DFT results

r2SCAN meta-GGA predicts that Zr5Pb3Te (space group P63/mcm) has a H₂ uptake by weight in the first reaction step of 0.04 %.

r2SCAN+rVV10 predicts that monoclinic EuBiO₄ (space group P2/c, No. 13) (species: H2, start: crystal) has a H₂ uptake by weight in the first reaction step of 0.28 %.